Simulation summary

Within CCSD(T)//ωB97X-D3(BJ), the gas-phase dissociation BH2(OiPr) → BH2 + OiPr (remark: not checked against measurements) is found to have a BDE at 0 K of 6.11 eV.
the gas-phase dissociation Ir(MeCp) → Ir + MeCp was studied in CCSD(T)//ωB97X-D3(BJ) (remark: not checked against measurements; includes a large, rough spin-orbit shift), where its BDE at 0 K equals 3.01 eV.
Within B2GP-PLYP-D3(BJ)//ωB97X-D3(BJ), the gas-phase dissociation 4-NCC6H4NH2 → C7H5N2 (SMILES N#Cc1ccc([NH])cc1) + H (parent molecule: 4-aminobenzonitrile) (remark: not checked against measurements; spin-contaminated) is found to have a BDE at 0 K of 4.12 eV.
the reaction Mn(OH)(CO)3(g) → Mn(OH)(CO)2(g) + CO(g) was studied in B2GP-PLYP-D3(BJ)//ωB97X-D3(BJ) (remark: not checked against measurements; a ground state's spin is unsure; spin-contaminated), where its BDE at 0 K equals 2.34 eV.
the gas-phase bond fission of RuH(PF3) yielding Ru(PF3) + H was studied in r2SCAN-D4//ωB97X-D3(BJ) (remark: not checked against measurements), where its BDE at 0 K equals 2.86 eV.
the gas-phase dissociation SnMe3(OSiMe3) → SnMe3 + OSiMe3 was studied in B2GP-PLYP-D3(BJ)//ωB97X-D3(BJ) (remark: not checked against measurements), where its BDE at 0 K equals 4.45 eV.
the reaction AlH2(AsH3)(g) → AlH2(g) + AsH3(g) was studied in PBE0-D3(BJ)//ωB97X-D3(BJ) (remark: not checked against measurements), where its BDE at 0 K equals 0.53 eV.
Within ωB97M-V//ωB97X-D3(BJ), the gas-phase bond fission of TaH2F yielding TaHF + H (remark: not checked against measurements; a ground state's spin is unsure) is found to have a BDE at 0 K of 3.36 eV.